DFT results

According to r2SCAN+rVV10, Tl$_{2}$In$_{2}$SiS$_{6}$ [I4/mcm] has an energy above the lowest-energy combination of other phases of 42 meV atom⁻¹.
According to PBE0, Cs3YI6 [P21/c] has a computed minimum direct band gap of 5.38 eV, a density of 3.77 g/cm³ and an energy above the lowest-energy combination of other phases of 10 meV atom⁻¹.
According to r2SCAN, the (101) surface of L10 NiPt [P4/mmm] has an adsorption energy of intact H$_{2}$O (r²SCAN) of -0.51 eV.
At the r2SCAN level, CaLu$_{14}$W$_{8}$TcO$_{48}$ [P1] shows a density of 9.35 g/cm³, an energy above the lowest-energy combination of other phases of 23 meV atom⁻¹, an E$_{coh}$ per atom of 6.89 eV/atom and a density of states at the Fermi energy of 0.00 per eV per atom.
According to r2SCAN, WNi5Cu3 [Pmmn] has a density of 10.93 g/cm³, an energy above the lowest-energy combination of other phases of 22 meV atom⁻¹, an E$_{coh}$ per atom of 4.78 eV/atom and a density of states at the Fermi energy of 0.65 per eV per atom.
At the r2SCAN+rVV10 level, the (010) surface plane of InGaS$_{3}$ [Cmc2$_{1}$] shows a semilocal IP of 6.97 eV and a semi-local DFT electron affinity (EA) of 4.72 eV.
At the G0W0 from r2SCAN (with r2SCAN's spin-orbit coupling added) level, Cd$_{2}$SiTe$_{4}$ [I$\bar{4}$] shows a computed minimum direct band gap (G0W0+SOC) of 1.85 eV and a computed energy of the minimum direct gap above E$_{g}$ in G₀W₀ with SO coupling of 0.00 eV.
According to r2SCAN, the neutral point defect V$_{\mathrm{Pd}}$ in ScHfPd$_{2}$ [Fm$\bar{3}$m] (palladium chemical potential at its upper limit) has a formation enthalpy of 2.29 eV.
According to r2SCAN, the (010) surface plane of LiAu$_{2}$ [Cmcm] (slab: large) has a H adsorption energy (r2SCAN) of -0.20 eV, a S adsorption energy (r2SCAN) of -1.54 eV and a hydrogen adsorption energy minus sulfur adsorption energy with the r2SCAN meta-GGA functional of 1.34 eV.
According to r2SCAN, Re$_{5}$GeB$_{2}$ [I4/mcm] has a formation energy of 0.03 eV/atom.
According to r2SCAN, Ba3MgZn2O6 [P3112] has a total magnetic moment per atom of 0.00 μB per atom.
At the r2SCAN+rVV10 level, Ti$_{3}$S$_{7}$ [P$\bar{3}$] shows a density of 3.13 g/cm³, an E$_{coh}$ per atom of 4.80 eV/atom and a density of states at the Fermi energy of 0.366 per eV per atom.
According to r2SCAN, RbCa$_{3}$FeTa$_{3}$O$_{13}$ [P2$_{1}$] has a compression modulus of 96 GPa.
According to r2SCAN, the (102) surface plane of Mg$_{3}$Mo$_{2}$O$_{9}$ [Pnma] has a surface energy γ of 0.57 J/m^2.
According to RPBE, HfTi$_{3}$C$_{3}$N [P2$_{1}$/m] has an adsorption energy of atomic nitrogen at the GGA-RPBE level of -0.04 eV.
According to r2SCAN, NaLi3Rh2O6 [C2/m] has a computed band gap of 0.00 eV.
According to r2SCAN, the (0001) surface plane of strontium bromoiodide (SrIBr) [P$\bar{3}$m1] (different surface termination) has a surface energy γ of 0.02 J/m^2.
According to r2SCAN, GdBiO$_{3}$ [P4$_{2}$/m] has a compression modulus of 76 GPa.
At the r2SCAN+U level, BaCu2O4 [Cmmm] shows a crystal elongation from the Wulff construction of 1.49, a flatness of the crystal's equilibrium form of 1.48, a dominant facet family's share of the equilibrium crystal shape (ECS) area of 76 %, a mean specific surface energy of the Wulff polyhedron of 0.49 J/m^2, a nanoparticle formation energy (size 5 nm) of -1.352 eV/atom and a sphericity of the Wulff shape of 0.78.
According to the study of a defect (r2SCAN, against HSE06's band edges), the point defect H$_{\mathrm{i}}$ in CuTaO$_{3}$ [R$\bar{3}$c] has a mid-gap defect formation energy in the most favourable chemical-potential limit of 0.94 eV.
According to HSE06, CaAlBO4 [P21] has a computed band gap of 6.90 eV.
According to r2SCAN, Pd3Pt5Au4 [P4/mmm] has a volume per atom of 15.9 Å³/atom.
According to r2SCAN, Dy$_{8}$Si$_{8}$O$_{27}$ [P2/m] has a density of 5.72 g/cm³ and an energy above the lowest-energy combination of other phases of 34 meV atom⁻¹.
According to r2SCAN, Sc$_{2}$Zr$_{2}$Tl$_{2}$C$_{3}$ [R$\bar{3}$m] has a total magnetic moment per atom of 0.00 μB per atom.
According to r2SCAN, Ba$_{3}$Cd$_{4}$O$_{7}$ [C2/m] has a compression modulus of 98 GPa.
According to r2SCAN, ZnAl$_{4}$ [R$\bar{3}$m] has a formation energy of 0.01 eV/atom.
According to r2SCAN, PbGe$_{12}$Si$_{11}$O$_{46}$(O$_{2}$) [P1] has a formation energy of -2.22 eV/atom.
According to r2SCAN, the (001) surface plane of ordered Hg$_{0.5}$Zn$_{0.5}$GeP$_{2}$ [I$\bar{4}$2m] has a surface energy γ of 0.69 J/m^2.
At the HSE06 level, YSb$_{5}$O$_{14}$ [P2$_{1}$] shows a computed band gap of 2.62 eV.
According to OFR2, Mg$_{2}$Zr$_{3}$N$_{5}$ [C2/m] has a density of 5.72 g/cm³ and a density of states at the Fermi energy of 0.16 per eV per atom.
According to r2SCAN, TaV$_{2}$ZnC$_{2}$ [P6$_{3}$/mmc] has a compression modulus of 184 GPa.
According to r2SCAN, Na$_{2}$GeTeO$_{6}$ [R3] has a formation energy of -1.68 eV/atom.